{"compound": "RbIO3 (11-20) [R3m]/CdSnAs2 (101) [I-42d] interface", "method": "r2SCAN+rVV10 with HSE06 band edges", "hole barrier from the film into the substrate [eV]": -2.41, "electron barrier from the substrate into the film [eV]": 1.00}
{"compound": "BaS3 (100) [P-421m]/BiSe2 (10-1) [C2/m] interface", "method": "r2SCAN+rVV10 with HSE06 band edges", "hole barrier from the film into the substrate [eV]": -1.19, "electron barrier from the substrate into the film [eV]": 0.56}
{"compound": "BAs (110) [F-43m]/PtAs2 (110) [Pa-3] interface", "method": "r2SCAN+rVV10 with HSE06 band edges", "hole barrier from the film into the substrate [eV]": 0.01, "electron barrier from the substrate into the film [eV]": 1.12}
{"compound": "GaSb (100) [F-43m]/InGaSb2 (001) [P-4m2] [zincblende (100)] interface, lattice match 4", "method": "hybrid DFT (HSE06)", "remark": "not checked against measurements", "hole barrier from the film into the substrate [eV]": -0.09}
{"compound": "P-3m1 CaMg2N2(0001) on Cmcm CaPtO3(001)", "method": "r2SCAN+rVV10 with HSE06 band edges", "hole barrier from the film into the substrate [eV]": 0.90, "electron barrier from the substrate into the film [eV]": 1.11}
{"compound": "F-43m CuBr(100) on I-42d ZnSnP2(100), fit 2", "method": "r2SCAN+rVV10", "remark": "not checked against measurements", "hole barrier from the film into the substrate [eV]": 0.84, "electron barrier from the substrate into the film [eV]": 0.41}
{"compound": "MgSiAs2 (001) [I-42d]/AlGaAs2 (001) [P-4m2] [zincblende (100)] interface, lattice match 3", "method": "hybrid DFT (HSE06)", "remark": "not checked against measurements", "hole barrier from the film into the substrate [eV]": -0.06, "electron barrier from the substrate into the film [eV]": -0.08}